Calculated properties

Zr<sub>2</sub>Zn [Cmcm] by r²SCAN → ρλ product along the least favorable axis 20.0 ×10⁻¹⁶ Ω m²